Calculations on a peroxide O-O bond arising from self-trapping of holes (net charge +2) in amorphous In-Ga-Zn-O with [In]:[Ga]:[Zn] = 2:3:1 (residing within a few Å of an O atom with states at the top of the valence band, original first shell: 2 Zn at 1.92 and 1.94 Å, 1 In at 2.02 Å) with HISS (remark: a learned potential made the glass; not checked against measurements, and a related check on crystals missed; one site in one model) yield an Ec − ε(2+/0) of 2.39 eV and an ε(2+/0) − Ev of 1.39 eV.
Calculations on a C atom (bonded to 3 H and N; one of 8 alike) of intact adsorbed Zr(NMe2)4 on pristine RuAl(110) (coverage 1.00 × 10¹⁴ cm⁻²) with r2SCAN+rVV10 yield a min. C-H bond distance of 1.09 Å, a longest C–H bond of 1.10 Å, a bond distance R(C–N) of 1.47 Å and a vertical distance above the highest heavy atom of the adsorbate-free surface of 2.9 Å.
Calculations on gaseous CF3CF=CH2 (name: 2,3,3,3-tetrafluoropropene) with B2GP-PLYP-D3(BJ)//ωB97X-D3(BJ) (remark: not checked against measurements; the ion is at best metastable) yield a negative-ion vertical detachment energy of 0.52 eV.
With HSE06 on r2SCAN+rVV10 geometries, we obtain for wurtzite-type AlN with lutetium substituted on 8.33% of the cation sites ((0001) film, in-plane biaxial strain -3%, a single quasi-random Al44Lu4N48 configuration) (remark: this method missed its lab check) a calculated Eg (counting any defect levels) of 5.4 eV.
With optB88-vdW//rev-vdW-DF2, we obtain for the AlH(CH3)2* + TiCl4* → AlH(CH3)2Cl* + TiCl3* step on the (110) surface of Al3Ti with Al termination (remark: the same calculation in rev-vdW-DF2 missed its lab check; the program warned about an electronic state) an Ea relative to separately adsorbed reactants of 0.44 eV.
Calculations on Si_i in trimolybdenum silicide (Pm-3n) with PBEsol (remark: not checked against measurements; its lowest form is Si on Mo's site plus Mo interstitial) yield an E_f,eff (300 °C, stoichiometric composition) of 6.38 eV and a binding energy of the complex (Si on Mo's site and Mo interstitial, > 0 is attractive) of 3.20 eV.
Calculations on a Si atom (in Cl4Si2; bonded to 3 Cl and Si, and to N of the surface) of the adsorbed product of the step N-H* + N-Si(SiCl3)Cl2* → (N)2Si(SiCl3)Cl* + HCl (earlier: Si2Cl6 binds at N-H and loses Cl as HCl; SiCl3 = trichlorosilyl) on β-Si3N4(0001) (6.0 NH2/nm², 6.0 NH/nm²) (coverage 0.67 × 10¹⁴ cm⁻²) with r2SCAN on r2SCAN+rVV10 geometries (remark: the product may have lower forms) yield a ground-state Bader charge of Si of 2.21 e, a Si Bader charge (core-hole state, incl. hole charge) of 1.28 e and a Bader electrons gained by the adsorbate upon core-hole creation (overestimates the charge transfer) of 0.36.
Calculations on the reaction (CH3)3CNH2* → (CH3)3CNH* + H* on Si-terminated tetragonal MoSi2(112) with rev-vdW-DF2 (remark: this method missed its lab check) yield a forward activation barrier from the adsorbed reactant of 1.01 eV and a transition-state energy relative to the gas-phase reactant of -0.36 eV.